DFT results

Al6As5Sb [P-4m2], P substituting for As (site 3 of 3), 1 in 20
functional: PBEsol
substitutional energy: -0.21 eV

(11-20)-oriented Ba2AuCu surface [R3m], t_film = 9.1 Å
functional: HSE06
WF: 2.52 eV

Li2MnSnSe4 [I-4], neutral vacancy on the Se sublattice, supercell size: 32 atoms, reference: pure elements
functional: r2SCAN+rVV10
remark: doubtful: it includes the strain energy of another functional's geometry
E_f: 2.20 eV

AuSn2Sb [R-3m]
functional: PBEsol
wavenumber of the lowest-lying optical phonon at the Brillouin zone centre (negative if imaginary): 72.48 cm⁻¹

(10-10)-oriented ScCu3Ga2 surface [P6_3/mmc], t_film = 7.2 Å
functional: SOGGA
remark: doubtful: it includes the strain energy of another functional's geometry
surface formation energy: 1.72 J m⁻²

ordered InAs0.2Sb0.8 [I-4], Te dopant on a Sb site, 1/12 substitution
functional: LDA
calculated energy gap between occupied and unoccupied states: 0.000 eV

Li2BaMg2Si2 [R-3m], Ga substituting for Li, 1 in 14
functional: r2SCAN+SOC
electronic density of states near the Fermi level (within about 0.4 eV): 0.117 states/eV per atom

NpAsSe [P4/nmm], neutral vacancy on the Np sublattice, 24 atoms per supercell
functional: r²SCAN
electronic density of states near the Fermi level (within about 0.4 eV): 0.617 states/eV per atom
spin polarization near E_F: 66.20 %
total magnetic moment per cell: 23.52 μ_B
largest single-site spin moment (m_max): 3.529 μ_B

(100)-oriented Nb4N5 surface [I4/m], t_film = 10.2 Å
functional: HSE06
calculated electronic band gap: 0.00 eV

delafossite AgAlO2 [R-3m], Sb dopant on an Al site, 1/16 substitution
functional: WC
remark: doubtful: it includes the strain energy of another functional's geometry
substitutional energy: 7.63 eV

YPd2Al [P6_3/mmc], Si dopant on an Al site, 1/8 substitution
functional: HSE06
substitutional energy: 0.25 eV

(110)-oriented Ta2VFe surface [P4/mmm], t_film = 6.5 Å
functional: PBEsol+SOC
electronic density of states near the Fermi level (within about 0.2 eV): 1.331 states/eV per atom
largest single-site spin moment (m_max): 0.940 μ_B
maximum on-site orbital magnetic moment (absolute value): 0.061 μ_B

(11-20)-oriented FrCrSe2 surface [R-3m], t_film = 7.7 Å
functional: r²SCAN
net spin moment: 0.75 μB/atom

(101)-oriented Rh3Si surface [I4/mcm], t_film = 8.6 Å
functional: HSEsol
electronic density of states near the Fermi level (within about 0.2 eV): 0.530 states/eV per atom

Zr2SnPtS8 [P-3m1], vanadium dopant on a Pt site, 1/4 substitution
functional: r2SCAN+rVV10
total magnetic moment per cell: 1 μ_B
largest single-site spin moment (m_max): 1.306 μ_B

Cu2ZrS3, neutral vacancy on the S sublattice (next to 2 Cu and 2 Zr) in a sheet, 36 atoms per supercell
functional: mTASK
remark: doubtful
ionization energy: 5.17 eV

MnCo3B2 [Fmm2]
functional: HISS
electronic density of states near the Fermi level (within about 0.4 eV): 0.163 states/eV per atom
spin polarization near E_F: -5.71 %
largest single-site spin moment (m_max): 3.475 μ_B

In3Al3P5Sb [Pm]
functional: HSE12s
calculated largest spacing between adjacent energy levels near the Fermi level: 0.810 eV
calculated energy gap between occupied and unoccupied states: 0.810 eV

Cd4ZnHgS6 [Cm]
functional: PET-OMAD-S (machine-learned potential)
bulk modulus: 62 GPa

HfZrRuRh [F-43m]
functional: MACE-MPA-0 (machine-learned potential)
bulk modulus: 177 GPa

(100)-oriented KMoPO5Cl surface [P4/nmm], t_film = 12.9 Å
functional: r2SCAN+rVV10
net spin moment: 0.11 μB/atom

(100)-oriented CrAl4 surface [I4/m], t_film = 9.7 Å
functional: LDA
WF: 4.66 eV

In6Al2PtO8 [Fm-3m]
functional: r²SCAN
remark: doubtful
harmonic average of the effective mass of holes over crystal directions: 1.710 m0

CsPb2Cl5 [Immm], neutral vacancy on the Cl sublattice (4-fold site), 32 atoms per supercell
functional: PBEsol+D3
total magnetic moment per cell: 1 μ_B
largest single-site spin moment (m_max): 0.369 μ_B